First-principles data

compound; space group; functional; V/N [Å³ per atom]
Rb2Pb2S3; C2/m; HSE06; 35